Calculated properties

Formula; Space group; Theory; Result
monoclinic C₁₂H₁₅NO; P2₁; r2SCAN+rVV10; "mean Bader basin volume (C) 8.5 Å³; mean Bader basin volume (H) 6.4 Å³; mean Bader basin volume (O) 17.8 Å³; mean Bader basin volume (N) 23.3 Å³"
orthorhombic V₄Si₂N; Pbam; r2SCAN meta-GGA; "mean Bader basin volume (V) 10.2 Å³; mean Bader basin volume (Si) 16.9 Å³; mean Bader basin volume (N) 9.6 Å³"
monoclinic YRhZn₁₁; C2/m; r2SCAN meta-GGA; "mean Bader basin volume (Y) 15.9 Å³; mean Bader basin volume (Rh) 18.4 Å³; mean Bader basin volume (Zn) 14.8 Å³"
cubic ScNi₄Al; F4̄3m; r2SCAN meta-GGA; "mean Bader basin volume (Sc) 10.0 Å³; mean Bader basin volume (Ni) 13.7 Å³; mean Bader basin volume (Al) 10.8 Å³"